Simulation summary

At the r2SCAN+rVV10 + harmonic transition-state theory on rescaled rev-vdW-DF2 geometries and vibrations level, inward migration of B at the ZrSi2(021) surface with Si termination (c < a < b setting, B at 1.6 nm⁻², most stable surface site → most stable subsurface site ≤ 2.58 Å deep) (remark: not checked against measurements; the saddle leads to a state with a displaced host atom) shows a common logarithm of the first-order rate constant (s⁻¹) at 200 °C of -1.8, a common logarithm of the first-order rate constant (s⁻¹) at 300 °C of 0.8 and a common logarithm of the first-order rate constant (s⁻¹) at 400 °C of 2.7.
According to binary-encounter-Bethe (BEB) theory on G0W0 levels//ωB97X-D3(BJ), gaseous SbMe2(NEt2) (name: (diethylamido)dimethylantimony) (remark: not checked against measurements) has an electron kinetic energy at the ionisation cross-section peak (E_peak) of 68 eV.